compound, space group, case, functional, remark, result
F(ads) on the Si-terminated (011) face of PtSi, -, "axes b < a < c, the most weakly bound atom of an adsorbed layer of 10.1 F atoms/nm² (8 per cell), with the others left on the surface, most stable site", rev-vdW-DF2, "the layer reconstructs the surface, and other reconstructions may be lower; metastable, as a structure with a displaced host atom lies lower", z(F) − z(top atoms of clean surface) 1.43 angstrom; closest fluorine–silicon contact distance 1.61 angstrom; distance from F to its nearest F neighbor in the adlayer 2.91 angstrom; Bader charge on F -0.81 e
carbon interstitial (C_i) in the vicinity of the SiO2–4H-SiC(1-100) interface, -, "2.4 Å deep in the 4H-SiC at interface 1, +2 charge state bonded to 1 C + 2 Si, -2 charge state bonded to 1 C + 3 Si", HISS, one site in one model; the defect moves or rebonds away from this site; its depth differs with its charge; the same calculation in HSE06 missed its lab check, "Hubbard U of the defect level, U_eff, with q = +1 as the middle charge state 0.76 eV; Hubbard U of the defect level, U_eff, with q = 0 as the middle charge state 1.07 eV; Hubbard U of the defect level, U_eff, with q = -1 as the middle charge state 0.53 eV"
uncoated GaN(10-10) substrate, -, "ordered monolayer of the carboxylic acid C12H25NO2 (R-COOH → RCOO* + H*, R = 11-aminoundecyl, H* on a surface anion), areal density 3.04 nm⁻², 1-molecule supercell", rev-vdW-DF2, this kind of calculation missed its lab check; such tilts were far too large, inclination of the molecular tails to the surface normal 57 degrees
monoclinic ZrO2, P21/c, "Cl on O's site next to Sr on Zr's site, charge -2, spin 1/2, on the O site with 3 Zr at a mean 2.09 Å, about C1 symmetry", HSE06 hybrid DFT, -, total net spin on chlorine atoms 0.01 electrons; total net spin on oxygen atoms 0.28 electrons; total net spin on strontium atoms 0.00 electrons; total net spin on zirconium atoms 0.71 electrons
the reaction CCC* → C2* + C* on Co/Si-terminated CoSi2(110), -, -, optB88-vdW//rev-vdW-DF2, not checked against measurements, ΔE_rxn (species adsorbed separately) 0.49 eV
monoclinic HfO2, -, "complex formed by a tantalum dopant on a hafnium site and the hydrogen interstitial, net magnetization 0 μB (q = 0), 1 μB (q = -1)", r2SCAN meta-GGA, such energies were too low in their lab check, vertical photoionisation energy for electron release from charge state -1 1.14 eV
diffusion of the interstitial F along the (110) twin boundary in MnP-type NiSi, -, -, DFT (PBEsol), not checked against measurements; a path might leave an antisite behind; some host atoms leave their sites in the lowest form, "E_m along [001] 1.03 eV; E_m along [1-10] 1.03 eV; lowest-direction migration energy relative to bulk 0.56 eV; migration barrier in the easiest direction minus the bulk's, plus the segregation energy -0.36 eV"
"adsorbed W monomer on compressively strained Mo(110) (3%, biaxial)", -, -, RPBE, not checked against measurements, "E_d (hopping, easiest direction) 0.668 eV"
Si on C's site near the interface of Al2O3 on 4H-SiC(0001), -, "5.8 Å into the 4H-SiC from interface 2, the C face, (000-1), of 4H-SiC against Al2O3, at a site bonded to 4 Si", HSE06 hybrid DFT, one site in one model, "net spin moment, q = +1 1 μ_B; minimum bond length at the Si atom (Si–Si bond), charge state +1 2.174 angstrom; IAO atomic charge of Si for the defect in charge state +1 -0.12 e; largest Hirshfeld-projected spin on any one atom, an Si atom, charge state +1 0.22 μ_B"
GaSb, -, silver interstitial, r2SCAN+rVV10 with HSE06 band edges, a lower state may be missing, highest stable charge state 1 e; q_min (lowest stable charge state) 0.00 e
the reaction Cu(hfac)(cod)(g) + 18/5 H2O(g) → Cu(s) + cod(g) + 14/5 CO2(g) + 11/10 C2H2(g) + 6 HF(g), -, "cod: 1,5-cyclooctadiene, hfac: hexafluoroacetylacetonate", rev-vdW-DF2, "this method missed its lab check, putting depositions too far uphill", electronic contribution to the reaction energy 0.74 eV; reaction Gibbs energy at 200 °C with all gaseous species at partial pressures of 1 bar -4.16 eV; reaction Gibbs energy at 300 °C with all gaseous species at partial pressures of 1 bar -5.09 eV; reaction Gibbs energy at 400 °C with all gaseous species at partial pressures of 1 bar -6.03 eV
substitutional N on an O site near the amorphous HfO2/amorphous InGaZn4O7 interface, -, "layer: amorphous HfO2, distance from interface 2: 2.8 Å, bonded atoms: 3 Hf + 1 Zn", TASK, one site in one model; a metastable level in HSE06; not converged with the cell's size; the same calculation in HSE06 missed its lab check, 0/-1 trap level above the valence band edge of amorphous InGaZn4O7 0.76 eV
rutile GeO2, "P42/mnm, No. 136", "tantalum dopant on a germanium site, net magnetization 0 μB (q = +1), 1 μB (q = 0)", HSE06 hybrid DFT, -, configuration-coordinate difference ΔQ between the q = +1 and q = 0 equilibrium geometries 1.02 amu^½ Å; largest atomic displacement between the +1 and 0 charge states 0.06 angstrom
"H-covered Si0.5Ge0.5(100) surface (2×1, 1 H on each dimer atom)", -, "etch step (*Ge)2(*SiH)Ge• + COF2(g) → (*Ge)2(*SiH)GeF + COF(g) (the dangling bond taking F from COF2), simulation box with 1.22 nm² in-plane area", r2SCAN+rVV10, one random arrangement of the alloy, Ge-F distance at the transition state (a bond that the reaction forms) 2.16 Å; scissile F–C bond length in the transition structure 1.53 angstrom; TS imag. freq. (lower limit) 540 1/cm
GaP, -, "beryllium dopant on a gallium site, charge -1, Td symmetry, local vibrational mode: the highest of 3, 3-fold degenerate", PBEsol at r2SCAN's lattice, -, "harmonic mode frequency ω (64-site supercell, Brillouin zone sampled at one point) 516 1/cm"
the reactant complex of the gas-phase ligand exchange WH3Cl2 + BH3 → WH4Cl + BH2Cl, -, doublet, PBE0-D3(BJ)//ωB97X-D3(BJ), not checked against measurements; a structure keeps a stray imaginary mode; strong spin-orbit coupling is left out, enthalpy relative to the separated reactants at 298 K -164.7 kJ mol⁻¹
amorphous InGaZnO_x (In/Ga/Zn molar ratio 10/1/1), -, "In atom (bonded to 5 O; 3.01 Å from the defect) at an O vacancy holding one H (charge -1; as H on metal; the missing O was bonded to 3 In and 1 Ga; nearest metals In at 1.8 Å, Ga at 1.9 Å, In at 2.4 Å, In at 2.8 Å and In at 3.4 Å)", HSE06 on r2SCAN geometries, "such values missed their lab check, which had only other elements; a learned potential made the glass; it may ionize in a larger cell; metals trap two of the electrons, and in HSE06 such forms are almost never as stable as charge +1", quadrupole coupling constant C_Q of ¹¹⁵In -174 MHz
rutile TiO2, -, "copper dopant on a titanium site, net magnetization 1 μB (q = -2), 0 μB (q = -3)", r2SCAN + one-dimensional multiphonon theory with HSE06 coupling, "depends on the cell's size; the host also self-traps holes; from an extrapolated curve; other routes probably dominate; such values missed their lab check badly, and real capture can be far faster", "hole capture cross-section σ_p at room temperature via direct multiphonon emission, defect charge q = -3 before capture 1.9e-24 cm²"
AlN, -, "complex formed by a carbon dopant on a nitrogen site and a zirconium dopant on an aluminum site, charge -1, spin 1/2, about Cs symmetry, nucleus: N with 4 Al at 1.89 to 1.91 Å, 3.52 Å from the atom with the most spin", r2SCAN on HSE06 geometries, -, ¹⁴N NQCC -0.16 MHz; net spin within the atom's Voronoi cell 0.021 electrons
interstitial O near the Al2O3/GaN(0001) interface, -, "2.9 Å on the Al2O3 side of interface 2 (N-face GaN(000-1)/a-Al2O3), bonded to 2 Al + 1 O at charge 0 and to 4 Al at charge -2", HSE06 hybrid DFT, one site in one model; its depth differs with its charge; this method missed its lab check, "A_iso(17O) of the atom with the highest spin population, q = -1 -52.5 MHz"
freestanding anatase (I41/amd) TiO2 (101) slab with 6 cation layers, -, "2×1 supercell, non-passivated, 1 Mg_Ti and 1 V_O in each 39 Å² cell, dopants placed in the outermost cation layer", r2SCAN+rVV10, not checked against measurements; the k-mesh can miss a band edge, vacuum level on the side nearer the dopants minus the valence band edge energy 7.15 eV; ionisation energy of the far face 7.66 eV; electron affinity of the surface near the dopants 4.53 eV; electron affinity of the far surface 5.05 eV; theoretical band gap E_g (counting any surface states) 2.61 eV
In-Ga-O in the amorphous phase (In:Ga at. ratio 3:1), -, "In atom (bonded to 6 O; to 5 O without the defect; 2.88 Å from the defect) at interstitial H (charge +1; as a hydroxyl; nearest metals In at 2.5 Å, In at 2.7 Å, In at 2.9 Å, In at 3.2 Å and In at 3.3 Å)", LAK on r2SCAN geometries, "such values missed their lab check, which had only other elements; a learned potential made the glass; the sign means little, as η is near 1", quadrupole coupling constant C_Q of ¹¹⁵In 195 MHz
near-interface V_Mo in a-SiO2/1L MoS2, -, "in monolayer MoS2, 3.1 Å from interface 2, coordinated by 6 S", HSE06+D3(BJ), one site in one model; the carrier is trapped on other atoms nearby; this method missed its lab check, "optical charge transition level from -1 to -2 with respect to the VBM of single-layer MoS2, positive upward 1.65 eV; energy gained by relaxing the defect in charge state -2 from the geometry of charge state -1 0.12 eV; optical charge transition level from -2 to -1 with respect to the VBM of single-layer MoS2, positive upward 1.29 eV; energy gained by relaxing the defect in charge state -1 from the geometry of charge state -2 0.24 eV; configuration-coordinate difference ΔQ between the -1 and -2 charge states 3.3 amu^½ Å"
AlLi, "Fd-3m, No. 227", complex formed by the nitrogen interstitial and a lithium-site vacancy, PBEsol + defect scattering theory, "not checked against measurements; only metastable, as the same atoms are lower as a pair", residual resistivity per atomic percent in the dilute limit 125 μΩ cm per at.%